DFT results

optB86b-vdW predicts that delta′-NbN (initial symmetry P63/mmc, configuration 2) has a density of states within about 0.2 eV of the Fermi level of 0.207 states/eV per atom, a mean Fermi velocity of 4.330 10⁵ m/s and an energy relative to the P63/mmc (form 1) structure of -174.0 meV/atom.
DFT (PBEsol) predicts that Fe4RhCo3 (space group P4/mmm) has a density of states within about 0.2 eV of the Fermi level of 0.814 states/eV per atom, a spin polarisation near the Fermi level of -60.97 %, a shear modulus (Hill average) of 90.52 GPa, a Young's modulus (Hill average) of 238.8 GPa, an elastic constant C11 of 369.3 GPa and an elastic constant C12 of 96.81 GPa.
AM05 gives LuNi<sub>4</sub>Sn (space group F-43m, #216) a density of states within about 0.2 eV of the Fermi level of 0.907 states/eV per atom.
vdW-DF-C09 gives SnSSe (space group R3m, #160) (same cell size and shape as WSSe) a density of states within about 0.2 eV of the Fermi level of 0.635 states/eV per atom and a mean Fermi velocity of 7.390 10⁵ m/s.
r2SCAN meta-GGA predicts that AgHgI<sub>2</sub> (space group P3m1, #156) has a density of states within about 0.2 eV of the Fermi level of 0.996 states/eV per atom and a mean Fermi velocity of 1.899 10⁵ m/s.
rSCAN predicts that TiTaRuCo (space group P4mm) has a density of states within about 0.2 eV of the Fermi level of 0.483 states/eV per atom, a mean Fermi velocity of 3.559 10⁵ m/s, a spin polarisation near the Fermi level of 45.12 % and a largest spin moment on one atom of 1.593 μB.
WC predicts that VMo<sub>2</sub>CrN<sub>4</sub> (space group P-6m2, #187) (+5.4% [11-20]/[0001] shear strain) has a density of states within about 0.2 eV of the Fermi level of 0.469 states/eV per atom.
WC predicts that W<sub>3</sub>GeSi<sub>5</sub> (space group Fmm2, #42) (uniaxial [001] strain of -3%, laterally clamped) (remark: doubtful) has a density of states within about 0.2 eV of the Fermi level of 0.081 states/eV per atom.
DFT-LDA gives ZrPt2Se6 (space group P-3m1) (-2% uniaxial strain along [1-100]) a density of states within about 0.2 eV of the Fermi level of 0.159 states/eV per atom.
DFT (PBE) predicts that B2 WMo has a density of states within about 0.2 eV of the Fermi level of 0.520 states/eV per atom, a mean Fermi velocity of 6.226 10⁵ m/s, a Drude plasma energy (mean over directions) of 7.363 eV and a resistivity times mean free path, ρλ (mean over directions) of 7.346 10⁻¹⁶ Ω m².
DFT (PBEsol) gives SrGa<sub>2</sub>In<sub>2</sub> (space group Imm2, #44) (-2.4% equibiaxial strain in (010), other strain components zero) a density of states within about 0.2 eV of the Fermi level of 0.297 states/eV per atom.
WC gives CrTiCN (space group R3m, #160) (biaxial ε<sub>∥</sub> = +2%, (0001) plane) (remark: not the ground state) a density of states within about 0.2 eV of the Fermi level of 0.644 states/eV per atom, a mean Fermi velocity of 2.789 10⁵ m/s, a spin polarisation near the Fermi level of 43.02 % and a largest spin moment on one atom of 1.774 μB.
r2SCAN+rVV10 predicts that Ge2C3 (space group R3m) (at 4 GPa) has a density of states within about 0.2 eV of the Fermi level of 0.150 states/eV per atom.
rev-vdW-DF2 gives ZnCuO<sub>2</sub> (space group P4mm, #99) (remark: doubtful) a density of states within about 0.2 eV of the Fermi level of 0.232 states/eV per atom.
DFT (PBE) gives AuCdSn<sub>2</sub> (space group P-6m2, #187) a density of states within about 0.2 eV of the Fermi level of 0.475 states/eV per atom.
DFT (PBEsol) gives Mg<sub>6</sub>AuPd (space group P4/mmm, #123) (remark: doubtful: the k-mesh, or the interpolation on it, may be too coarse) a density of states within about 0.2 eV of the Fermi level of 0.299 states/eV per atom.
GFN1-xTB (tight binding) predicts that SiGe (space group P6<sub>3</sub>/mmc, #194) (under an applied pressure of 2 GPa) has a density of states within about 0.2 eV of the Fermi level of 0.482 states/eV per atom, a mean Fermi velocity of 6.394 10⁵ m/s and an enthalpy relative to the wurtzite structure of 299.1 meV/atom.
DFT (PBEsol) gives ZrWC (space group P3m1) a density of states within about 0.2 eV of the Fermi level of 0.576 states/eV per atom, a mean Fermi velocity of 2.134 10⁵ m/s, a shear modulus (Hill average) of 67.31 GPa, a Young's modulus (Hill average) of 184.1 GPa, an elastic constant C11 of 397.2 GPa and an elastic constant C12 of 157.1 GPa.
DFT (PBE) predicts that FeNi (space group Pm-3m, #221) (same cell size and shape as FePd) has a density of states within about 0.2 eV of the Fermi level of 1.835 states/eV per atom, a mean Fermi velocity of 2.214 10⁵ m/s, a spin polarisation near the Fermi level of -81.54 % and a largest spin moment on one atom of 3.064 μB. In experiments on unstrained Fe0.5Ni0.5 (alloy, Fm-3m), the ordered moment is 2.54 μB (single crystal, for Fe, 300 K, disordered, neutron scattering).
DFT-LDA predicts that Nb<sub>2</sub>CoNi (space group Pmmm, #47) (same cell size and shape as Mo<sub>2</sub>CoNi) has a density of states within about 0.2 eV of the Fermi level of 0.933 states/eV per atom and a mean Fermi velocity of 4.016 10⁵ m/s.
r2SCAN meta-GGA gives HfWO<sub>4</sub> (space group Cmmm, #65) (biaxial ε<sub>∥</sub> = -1.5%, (001) plane) a density of states within about 0.2 eV of the Fermi level of 0.742 states/eV per atom, an energy relative to the unstrained cell of 5.069 meV/atom and a mean in-plane stress, positive in tension of -4.597 GPa.
DFT (PBE) predicts that LaAl<sub>2</sub>Ge<sub>2</sub> (space group P-3m1, #164) has a density of states within about 0.2 eV of the Fermi level of 0.353 states/eV per atom.
r2SCAN meta-GGA gives LaYPt<sub>4</sub>Si<sub>4</sub> (space group Cmmm, #65) (uniaxially strained by +0.5% along [100]) a density of states within about 0.2 eV of the Fermi level of 0.333 states/eV per atom, an energy relative to the unstrained cell of 0.039 meV/atom and a uniaxial stress, positive in tension of 0.336 GPa.
DFT-LDA gives orthorhombic NiSi (space group Pnma, #62) (-1.5% equibiaxial strain in (100), other strain components zero) a density of states within about 0.2 eV of the Fermi level of 0.247 states/eV per atom, an energy relative to the unstrained cell of 7.670 meV/atom and a mean in-plane stress, positive in tension of -7.349 GPa.
DFT-LDA gives CuSiO<sub>3</sub> (space group Pmn2<sub>1</sub>, #31) (under an applied pressure of 2 GPa) a density of states within about 0.2 eV of the Fermi level of 0.423 states/eV per atom.
r2SCAN meta-GGA predicts that Gd3AlC (space group Pm-3m) (-0.5% biaxial strain in the (001) plane) has a density of states within about 0.2 eV of the Fermi level of 0.411 states/eV per atom, a spin polarisation near the Fermi level of -16.86 % and a largest spin moment on one atom of 6.830 μB.
DFT (PBEsol) predicts that NbRuSi (space group F-43m, #216) (same cell size and shape as VRuSi) has a density of states within about 0.2 eV of the Fermi level of 1.029 states/eV per atom, a mean Fermi velocity of 3.686 10⁵ m/s, a Drude plasma energy (mean over directions) of 5.407 eV and a resistivity times mean free path, ρλ (mean over directions) of 6.875 10⁻¹⁶ Ω m².
r2SCAN meta-GGA gives AuGaSe<sub>2</sub> (space group P3m1, #156) a density of states within about 0.2 eV of the Fermi level of 0.237 states/eV per atom.
DFT (PBEsol) gives CaCd2S3 (space group Cmmm) (on the lattice of SrCd2S3) a density of states within about 0.2 eV of the Fermi level of 0.177 states/eV per atom.
LAK gives PdCuSnBi (space group P3m1, #156) a density of states within about 0.2 eV of the Fermi level of 0.355 states/eV per atom and a mean Fermi velocity of 9.953 10⁵ m/s.
DFT (PBEsol) predicts that hcp Ru has a density of states within about 0.2 eV of the Fermi level of 0.791 states/eV per atom and a melting point of 2746 K. In the lab, Ru (P63/mmc) shows a melting point of 2333 °C, or 2606 K.
DFT (PBE) predicts that AgIn (space group P4/mmm, #123) (biaxial ε<sub>∥</sub> = +1%, (100) plane) has a density of states within about 0.2 eV of the Fermi level of 0.330 states/eV per atom, a mean Fermi velocity of 11.93 10⁵ m/s and a mean in-plane stress, positive in tension of 0.312 GPa.